Calculated properties

## TlVI3 (P63/mmc)
r²SCAN+U+rVV10 results
density: 5.96 g/cm³
energy above competing phases: 62 meV/atom

## CsCdSb (P63/mmc)
HSEsol results
theoretical band gap: 0.73 eV